{"formula": "Ge(111), with one H on each top Ge atom", "case": "band of the symmetric C-H stretch of CH3 bonded to N (6 modes per cell) at the reacting site after the step Ge-H* + Hf(NMe2)4 → Ge-Hf(NMe2)3* + HNMe2, 1.2 nm² cell", "xc": "r2SCAN+rVV10", "remark": "the product may have lower forms", "lower end of the band's harmonic frequency range [cm⁻¹]": 2932, "maximum harmonic wavenumber among the band's modes [cm⁻¹]": 2953}